DFT results

tetragonal CdSiP2 (cadmium silicon phosphide) (I-42d) by r2SCAN+D4 => theoretical band gap 1.58 eV; vs expt.: band gap 2.2 eV (chalcopyrite, 0 K)